Within DFT (PBEsol), Zn2CdMg2S5 (space group I-4m2) is found to have a direction-averaged hole mass mh (harmonic mean) of 0.547 m0, a shear modulus (VRH average) of 22.87 GPa, a Hill-averaged Young's modulus of 61.51 GPa, a second-order elastic constant C11 of 104.7 GPa and a second-order elastic constant C12 of 34.85 GPa.

Mg5S4Te (space group I-4m2) ((001) biaxial strain, ε = +1.5%) was studied in DFT (PBEsol), where its lowest Γ-point phonon frequency excluding acoustic modes (imaginary reported as negative) equals 50.07 cm^-1.

Ca2Sb2O7 (calcium pyroantimonate) (space group C2/m) was studied in HISS, where its calculated smallest direct gap equals 5.531 eV.

CaBrF (calcium fluorobromide) (space group F-43m) was studied in DFT (PBEsol), where its low-frequency dielectric constant equals 43.

Ga5P4Sb (space group R3m) was studied in r2SCAN meta-GGA, where its lowest Γ-point phonon frequency excluding acoustic modes (imaginary reported as negative) equals 44.32 cm^-1, its directionally averaged lattice thermal conductivity κL at 300 K equals 26.97 W/m·K, its κL (⊥ c, 300 K) equals 32.96 W/m·K and its average κL at 300 K (isotopically pure) equals 28.07 W/m·K.

Within r2SCAN+D3(BJ)-ATM, MgRbN3O6 (space group R3) is found to have a formation enthalpy of -1.0 eV/atom.

Within DFT (PBEsol), PbZn2YMg (space group I-4m2) is found to have a DOS within ~0.2 eV of EF of 0.248 states/eV per atom, a shear modulus (VRH average) of 37.02 GPa, a Hill-averaged Young's modulus of 93.09 GPa, a second-order elastic constant C11 of 103.8 GPa, a second-order elastic constant C12 of 48.15 GPa and a second-order elastic constant C13 of 37.69 GPa.

Within r2SCAN meta-GGA, Zn2CdSSe2 (space group Cm) ([100] axis strained uniaxially by +3%) is found to have a maximum first-shell Cd–neighbour separation r_max of 2.674 Å and a ⟨ε⊥⟩ of -0.820 %.

Within DD-r2SCANH, HgMgSe2 (space group I-42d) ([001] axis strained uniaxially by +2%) is found to have a calculated smallest direct gap of 1.991 eV.

InNi4Lu (space group F-43m) was studied in LAK, where its DOS within ~0.2 eV of EF equals 0.735 states/eV per atom.

Within HSE06 hybrid DFT, Al3Au4 (space group I4/mmm) is found to have a DOS within ~0.2 eV of EF of 0.102 states/eV per atom.

Within HSE06 hybrid DFT, GaZnTiMg (space group Pmmm) is found to have a cell volume per atom of 16 Å^3/atom.